Calculated properties

AlAs2Ga2Sb [P3m1], -2% strain applied along the [11-20] axis by PET-OMat-S+D3(BJ) (machine-learned potential) (remark: without LO-TO splitting) -> maximum zone-center phonon frequency (no LO-TO splitting) 366 cm⁻¹